compound & symmetry & functional & MLIP-predicted lowest ω$_{opt}$(Γ) (< 0 if imaginary) [cm^-1] & highest Γ-point phonon frequency without LO-TO splitting (machine-learning potential) [cm^-1] & MLIP-predicted frequency of the softest cell-doubling mode (negative for an unstable mode) [cm^-1] & imaginary soft-mode frequency from an ML potential (most negative value, 0 if none) [cm^-1] & MLIP maximum phonon frequency [cm^-1] & average phonon frequency from a machine-learning interatomic potential [cm^-1] \\
\hline
Mg$_{10}$O$_{10}$S & P2, No. 3 & a learned potential, harmonic, on a structure that the potential relaxed and DFT didn't & 36 & 751 & 8 & 0 & 777 & 403 \\